First-principles data

an isolated W adatom on Ta(110) under 1.5% biaxial compressive strain was studied in r2SCAN+rVV10, where its d_min(adatom–Ta) at the saddle point of the lowest-energy hopping path equals 2.43 Å, its height above the topmost atom of the clean surface at the saddle point of the lowest-barrier hop equals 1.81 Å, its Bader charge at the saddle point of the lowest-barrier hop equals -0.56 e and its magnitude of the adatom's Hirshfeld spin moment at the transition state of the lowest-barrier hop equals 0.22 μB.
an isolated Au adatom on clean Ta-terminated θ-TaN(0001) was studied in rev-vdW-DF2, where its d_min(adatom–Ta) at the saddle point of the lowest-energy hopping path equals 2.65 Å, its height above the topmost atom of the clean surface at the saddle point of the lowest-barrier hop equals 2.17 Å, its Bader charge at the saddle point of the lowest-barrier hop equals -0.64 e and its magnitude of the adatom's Hirshfeld spin moment at the transition state of the lowest-barrier hop equals 0.00 μB.